tetragonal scandium silicide Sc<sub>3</sub>Si<sub>2</sub> (P4/mbm, tetragonal), As-on-Si substitution (AsSi), site fraction 1/12 by r²SCAN => unit-cell parameter a 7.018 Å, cell parameter along the c axis 3.936 Å, mean shortest interatomic distance from the doping site 2.619 Å, relative variation of the volume per atom -0.023 %